Computed values

Calculations on vacancy-mediated Ga diffusion in TiSi2 (Cmcm, no. 63) (on the Si site, paired with a V_Si, axes a < c < b) with PBEsol on r²SCAN geometries (remark: not checked against measurements; activation energies built on it missed their lab check) yield a migration energy along [100] of 0.64 eV, an upper bound on E_m for in-plane migration in (010) of 0.65 eV, an upper limit on the migration energy for diffusion in all three dimensions of 1.83 eV and an energy of the highest solute–vacancy exchange transition state above the lowest-energy solute–vacancy pair of 0.42 eV.
Calculations on vacancy-mediated Ag diffusion in OsAl (Pm-3m, no. 221) (Os-site substitutional–vacancy pair, vacancy also on the Os site) with RPBE on r²SCAN geometries (remark: not checked against measurements; an upper bound; activation energies built on it missed their lab check) yield a 3D migration barrier of 2.91 eV and an energy of the highest solute–vacancy exchange transition state above the lowest-energy solute–vacancy pair of 1.65 eV.
Calculations on Co migration by the interstitial mechanism in MoSi2 (I4/mmm) with PBEsol on r²SCAN geometries (remark: not checked against measurements) yield an E_m in the (001) plane of 3.33 eV and an upper limit on the migration energy for diffusion in all three dimensions of 3.59 eV.
Calculations on interstitial Be diffusion in TaB2 (P6/mmm, no. 191) with optB86b-vdW on r²SCAN geometries (remark: not checked against measurements) yield a 3D migration barrier of 2.10 eV, a dissolution energy of Be at the rate-limiting saddle point (reference: bulk beryllium) of 6.77 eV, a ΔE (true interstitial − most stable form, on a host atom's site) of 1.52 eV and an interstitial migration energy E_m along a path that never takes a substitutional site of 0.58 eV.
Calculations on diffusion of the interstitial B in bulk MnP-type NiSi with DFT-PBEsol (remark: not checked against measurements) yield an E_mig of 1.00 eV.